Simulation summary

Q: What does r2SCAN give for a (101̄5) slab of hexagonal ZnWN₂ (zinc tungsten nitride) (P6₃mc, no. 186)?
A: The γ_surf is 2.30 J m-2.

Q: What does r2SCAN+rVV10 give for a (001) slab of tetragonal CsMnAs (cesium manganese arsenide) (P4/nmm, no. 129)?
A: The γ_surf is 0.15 J m-2.